- m-HfO2, Ni_Hf center, -2 charge state with 2 unpaired e⁻: DFT (PBEsol) minimum nickel–oxygen separation r_min 1.95 Å, spring constant for stretching between nickel and the closest oxygen atom 5.9 eV/Å², Ni–O distance to the 2nd nearest O atom 2.01 Å, Ni–O stretching force constant for the 2nd nearest O atom 4.3 eV/Å², Ni–O distance (3rd nearest O atom) 2.07 Å, spring constant for stretching between nickel and the 3rd closest oxygen atom 1.1 eV/Å²